First-principles data

compound  functional  remark  Φ_m,vac (separated metal slab) [eV]  ideal work of separation with unrelaxed surfaces [J/m2]
AgTi on amorphous ZrO2  r²SCAN  a learned potential made the glass  3.676  2.618